Calculations on BaSrScBiO6 (R3) with MACE-MPA-0 (machine-learned potential) yield a formation enthalpy of -2.56 eV/atom.
With r2SCAN, we obtain for Ru3Ir2Co5 (P3m1) (remark: doubtful: it includes the strain energy of another functional's geometry) a formation enthalpy of 0.08 eV/atom.
Calculations on SrCa2Au3 (P4/mmm) with PBEsol yield a compression modulus of 54 GPa.
Calculations on S substituting for Se (3-fold site) in Pt4CuSe8 (R-3m) (1 in 16) with r²SCAN+SOC (remark: doubtful: it includes the strain energy of another functional's geometry) yield a substitution energy E_sub of 0.01 eV.